DD-PBE0 on HSE06 geometries gives the N$_{\mathrm{C}}$–P$_{\mathrm{C}}$ center in 4H-carborundum (4H polytype, charge +1, spin 1/2, on the hexagonal site of C and the hexagonal site of C, about C1 symmetry, nucleus: C with 4 Si at 1.87 to 1.89 Å, 3.26 Å from the atom with the most spin) (remark: sensitive to the k-mesh) a net spin on the atom (in its Voronoi cell) of 0.028 electrons.
DD-PBE0 on HSE06 geometries gives the Au$_{\mathrm{Si}}$–F$_{\mathrm{i}}$ center in diamond cubic elemental silicon (charge +1, spin 1/2, about Cs symmetry, nucleus: Si with 3 Si at 2.33 to 2.36 Å and 1 Au at 2.44 Å, 4.18 Å from the atom with the most spin, mean of 2 alike) a net spin on the atom (in its Voronoi cell) of 0.072 electrons.
DD-PBE0 on HSE06 geometries predicts that Ni$_{\mathrm{i}}$ in monoclinic hafnium dioxide (P2$_{1}$/c, #14) (charge -1, spin 1/2, about C1 symmetry, nucleus: Hf with 7 O at 2.04 to 2.29 Å, 4.24 Å from the atom with the most spin) (remark: this charge is never the stable one) has a net spin on the atom (in its Voronoi cell) of 0.022 electrons.
HSE06 gives Au$_{\mathrm{i}}$ in α-quartz silicon dioxide (P3$_{2}$21, #154) (charge 0, spin 1/2, about C1 symmetry, nucleus: Si with 4 O at 1.62 to 1.71 Å and 1 Au at 2.42 Å, 2.42 Å from the atom with the most spin) (remark: this charge is never the stable one) a net spin on the atom (in its Voronoi cell) of 0.090 electrons, a net s spin on the atom (in its PAW sphere) of 0.006 electrons, a net p spin on the atom (in its PAW sphere) of 0.015 electrons and a net d spin on the atom (in its PAW sphere) of 0.011 electrons.
DD-PBE0 on HSE06 geometries predicts that P$_{\mathrm{Ga}}$ in zincblende gallium(III) arsenide (charge +1, spin 1/2, about C3v symmetry, nucleus: Ga with 4 As at 2.45 to 2.46 Å, 6.16 Å from the atom with the most spin, mean of 6 alike) has a net spin on the atom (in its Voronoi cell) of 0.008 electrons.
PBEsol on HSE06 geometries gives a vacancy of N next to a vacancy of Si in beta-Si3N4 (P63/m) (charge 0, spin 1/2, on the N site with 3 Si at a mean 1.73 Å, about Cs symmetry, nucleus: Si with 4 N at 1.71 to 1.75 Å, 1.71 Å from the atom with the most spin, mean of 2 alike) a net spin on the atom (in its Voronoi cell) of 0.005 electrons.